1. SrGaAs (P3m1): DFT (PBEsol) theoretical direct band gap 0.710 eV